Computed values

Formula  System  Theory  Remark  Result
metal-insulator-metal stack (amorphous HfO2, TaN(001) electrodes, O excess of 4.8 atoms/nm²)  Ta atom (bonded to 1 H at 1.88 Å, 1 O at 2.06 Å and 5 N at 2.11 to 2.40 Å; bonded to the added H; 0.4 Å outside the electrode's outer plane) at H on O's site (1.9 Å into the amorphous HfO2 from the electrode's outer plane) in a stack  LAK ΔSCF on r2SCAN geometries  atoms' shifts narrowly missed their lab check; one small model of the interface; the stack has a lower, rebuilt form; includes a wider rearrangement of the stack; atoms move off their sites  Ta 4f BE shift vs. TaF5(g) (solid from EF, gas from E_vac) -11.13 eV; Ta 4f CLS vs. the average BE in the defect-free electrode interior 0.65 eV
an adatom of Al on free-standing monolayer GeS (puckered)  -  rev-vdW-DF2  the same atoms are lower as another defect; its spin or shape changed in this method; such values missed their lab check  (1-/0) charge transition level above the VBM 1.43 eV; (1-/0) charge transition level below the CBM 0.22 eV; absolute (0/-1) transition level (vacuum level = 0) -3.72 eV